TiRu [Pm-3m, no. 221], lithium impurity atoms dissolved, rich limits from the elemental reference phases or the onset of spontaneous vacancy formation, neglecting secondary compound phases by optB86b-vdW on r²SCAN geometries (remark: the same calculation in r2SCAN missed its lab check; this route is in doubt) => equilibrium activation energy for diffusion by the Ru vacancy mechanism, relative to its most stable site (Ru-rich limit) 8.69 eV, Q (V_Ru mechanism, equilibrium, Ti-rich, from the most stable site) 5.14 eV
alpha-Al2O3 [R-3c], interstitial Mo, net spin 2 μB at charge +2 and 1 μB at charge +1 by DD-r²SCAN (remark: from an extrapolated curve; such barriers missed their lab check, and real ones can be far lower) => electron capture barrier E_b (classical, CCD, initial charge state q = +2) 1.54 eV
amorphous Ga-Zn oxide (Ga:Zn = 1:2), O atom (bonded to 1 Ga and 2 Zn at 1.87 to 2.03 Å), defect-free, quenched sample 4 by LAK on r²SCAN geometries (remark: such values missed their lab check; a learned potential made the glass) => ¹⁷O NMR quadrupolar coupling parameter C_Q 4.54 MHz
diamond cubic Si [Fd-3m], N on Si's site next to Se on Si's site, charge 0, spin 1/2, about C3v symmetry, nucleus: Si with 4 Si at 2.35 to 2.41 Å, 5.91 Å from the atom with the most spin, mean of 6 alike by DD-PBE0 on HSE06 geometries (remark: the cell is far too small for this state; sensitive to the k-mesh; the isotropic part lacks core polarization) => Si-29 contact hyperfine constant -14.4 MHz, ²⁹Si anisotropic HFCC A_aniso (A∥ = A_iso + 2A_aniso) -0.50 MHz
SiH₃CH₃(ads) → SiH₂CH₃(ads) + H(ads) on TiSi₂(111) (C54 phase, Si termination, Ti precoverage 17.6 nm⁻²), slab cell with a surface area of 1.36 nm² by harmonic transition-state theory on r²SCAN+rVV10//rev-vdW-DF2 (remark: the same calculation in rev-vdW-DF2 missed its lab check on clean surfaces' barriers; the program warned about an electronic state) => log10 of the reaction probability per gas-surface collision at 300 °C 0.0
amorphous Ga-Zn-O with Ga:Zn = 2:1, Ga atom (neighbours O at 1.88, 1.91, 1.96, 2.01 and 2.04 Å; nearest metal Ga at 2.86 Å; 4.31 Å from the defect) at an O vacancy (charge +1; the missing O was bonded to 2 Ga and 1 Zn; nearest metals Ga at 1.8 Å, Zn at 1.9 Å, Ga at 2.2 Å, Ga at 2.7 Å and Zn at 3.3 Å) by HSE06 on r²SCAN geometries (remark: not checked against measurements; a learned potential made the glass; this method's Ga and In couplings were 30 to 70% too small in two measured radicals; the isotropic part lacks core polarization; this form is never the stable one in HSE06) => A_iso(⁶⁹Ga) 83.0 MHz, principal hyperfine parameter A_ii(⁶⁹Ga), smallest by absolute value 80.0 MHz, gallium-69 principal hyperfine parameter A of intermediate magnitude 80.0 MHz, principal value of A(⁶⁹Ga) with the largest magnitude 90.0 MHz
amorphous oxide with a metal composition of In:Ga:Zn = 3:1:2, Zn atom (bonded to 4 O; 3.56 Å from the defect) at an O vacancy with one H 2.8 Å away (charge -1; as H on metal; the missing O was bonded to 1 In, 1 Ga and 2 Zn; the metals nearest to the vacant site are Ga at 1.5 Å, In at 1.8 Å, Zn at 2.7 Å, Zn at 2.9 Å and Zn at 3.0 Å) by r2SCAN (remark: not checked against measurements; a learned potential made the glass; it may ionize in a larger cell; metals trap two of the electrons, and in HSE06 such forms are almost never as stable as charge +1; without the cell's charged background, about 0.2 eV higher per unit of positive charge; with the core hole its sign may differ) => initial-state zinc 1s core-electron binding energy minus its mean value in the film without defects 0.24 eV, initial-state Zn 1s core-level binding energy shift relative to the same atom in the defect-free structure 0.22 eV
reaction Rh(C2H4)2(acac)* → Rh(C2H4)(acac)* + C2H4* on Rh(211) precovered with 7.9 NH per nm², 1.78 nm² cell, acac: acetylacetonate by harmonic transition-state theory on RPBE//rev-vdW-DF2 (remark: a lower path, on which other bonds change too, may exist; may be too fast, as any rise to the separated fragments isn't counted; the reactant is unbound in this method, so this means little) => log10 of the rate constant of the forward reaction in s⁻¹ at 200 °C -3.8, log10 of the rate constant of the forward reaction in s⁻¹ at 300 °C -0.6, log10 of the rate constant of the forward reaction in s⁻¹ at 400 °C 1.7
amorphous oxide with a metal composition of In:Ga:Zn = 5:1:3, In atom (bonded to 5 O; 3.84 Å from the defect) at interstitial H (charge -1; as H on metal; nearest metals Zn at 1.7 Å, Zn at 1.9 Å, In at 2.3 Å, Ga at 2.4 Å and Zn at 3.1 Å) by HSE06 on r²SCAN geometries (remark: such values missed their lab check, which had only other elements; a learned potential made the glass; usually not the lowest form at this charge) => ¹¹⁵In quadrupolar coupling constant C_Q 317 MHz
aqueous conversion of [Zr(C4H4O5)(H2O)5]²⁺ (distorted capped trigonal prismatic, singlet, ligand bound by 1 alcohol O and 1 carboxyl O, protonated at carboxyl O) to [Zr(C4H5O5)(OH)(H2O)4]²⁺ (pentagonal bipyramidal, singlet, ligand bound by 1 alcohol OH and 1 carboxyl O, protonated at carboxyl O and coordinated alcohol O), balanced by liquid water; ligand, in any protonation state: L-malate by r²SCAN-D4/SMD//B3LYP-D4 with no outer waters (remark: not checked against measurements) => standard Gibbs free energy change at 25 °C 7.7 kJ/mol
gaseous Ru(CH2CHCH2)2(C2H5)I by ωB97X-D3(BJ) => permanent dipole moment 5.57 D
a 3-atom Mo cluster on α-cristobalite SiO2(101) with 2.4 OSiMe3 and 2.4 OH per nm² by r²SCAN+rVV10 (remark: this method missed its lab check; reactions weren't searched for, so a lower one may exist) => relative energy of the surface-bond-cleaving geometry versus the lowest-lying intact geometry -2.48 eV
NbN [P-6m2], Cl migration by the interstitial mechanism, at rest Cl takes a site of N and pushes that atom out, at the highest saddle for diffusion along [001], Cl next to 3 N and 6 Nb by r2SCAN => q_Bader(Cl) -0.86 e, Bader atomic volume of chlorine 11.2 Å3
amorphous oxide with a metal composition of In:Ga:Zn = 3:1:1, O atom (bonded to 3 In at 2.07 to 2.17 Å), melt-quench model no. 8, without defects by r²SCAN with semicore states (remark: such values missed their lab check; a learned potential made the glass) => ¹⁷O NMR quadrupolar coupling parameter C_Q 4.24 MHz
aqueous complexation of [Zr(OH)₂(H₂O)₆]²⁺ by C₉H₇NO yielding [Zr(C₉H₆NO)(OH)(H₂O)₄]²⁺ + 3 H₂O, ligand, in any protonation state: 8-hydroxyquinolinate by r²SCAN-D4/SMD//B3LYP-D4 with 12 explicit outer waters (remark: not checked against measurements, and ωB97M-V/SMD's mean absolute error on binding constants is 2.5 log units) => log K_eq at 25 °C 6.6
dissociation of adsorbed SiH₂Cl₂ into SiH₂Cl* and Cl* on Si-terminated TaSi₂(10-12) bearing 3.9 N(CH₃)₂ per nm², slab cell with a surface area of 1.53 nm² by r²SCAN+rVV10//rev-vdW-DF2 (remark: not checked against measurements; an adsorbed state may be short-lived; it may split as it lands; the layer rearranges into a higher form than its reference, and a lower one may exist) => energy of reaction with all species adsorbed separately -0.51 eV